Computed values

Sn2PtS6 [P-3m1], on the lattice of Sn2PtSe6 / HSE / calculated smallest direct gap: 1.961 eV
Fe₂CoIr₆ [P3̄1m], +1.5% biaxial strain in the (0001) plane / GGA-PBEsol (remark: without LO-TO splitting) / highest zone-center phonon: 288 cm⁻¹
ordered CuS₀.₄Se₀.₂Te₀.₄ [R3m] / PET-OMat-S (machine-learned potential) / lowest optical phonon at the zone centre (negative if imaginary): 27.47 cm⁻¹
CsRb₂Au₃ [P4/mmm] / PET-OMat-S (machine-learned potential) / shear modulus (Hill average): 6.90 GPa / Young's modulus (Hill average): 17.26 GPa / elastic constant C11: 20.82 GPa / elastic constant C12: 6.96 GPa / elastic constant C13: 7.01 GPa / elastic constant C33: 20.41 GPa
ordered Ga₀.₂₅Al₀.₇₅P₀.₅Sb₀.₅ [R3m], +1.2% shear strain between [11-20] and [1-100] / PET-MAD-S 1.6 (machine-learned potential) / energy relative to the unstrained cell: 0.449 meV/atom / shear stress: 0.456 GPa
ordered InP₀.₂₅As₀.₂₅Sb₀.₅ [Pmm2] / r²SCAN (remark: without LO-TO splitting) / highest zone-center phonon: 283 cm⁻¹
SrHfV₂O₈ [P3̄m1] / r²SCAN+D3(BJ) / formation energy: -3.06 eV per atom
ZrSn₂S₄Se₂ [P3m1], at 2 GPa / PET-OMat-S+D3(BJ) (machine-learned potential) / volume: 22.1 Å³ per atom
MgInGaO₄ [R3m], -3% biaxial strain in the (0001) plane, other dimensions held / MS2 / calculated band gap: 2.71 eV
ZrSn2Ga [I4/mmm] / PET-OMAD-S (machine-learned potential) / lowest optical phonon at the zone centre (negative if imaginary): 83.17 cm⁻¹
La2AgSi [Pmmm] / GGA-PBEsol (remark: without LO-TO splitting) / highest zone-center phonon: 239 cm⁻¹
KNaZnTe2 [I-4m2] / WC / electron effective mass: 0.14 electron masses